compound, symmetry, system, theory, cell volume per atom [Å^3/atom]
HfSi2N4, Pm, -, DFT (PBEsol), 12.1
PbSi5, P3m1, -1.2% [0001] uniaxial strain, MACE-MPA-0 (machine-learned potential), 23.4
ReSSe, P63mc, under 1 GPa, PBE+D3(BJ), 17.5
BaSrHf2O6, Cmmm, -0.75% uniaxial strain along [100], MACE-MPA-0 (machine-learned potential), 14.4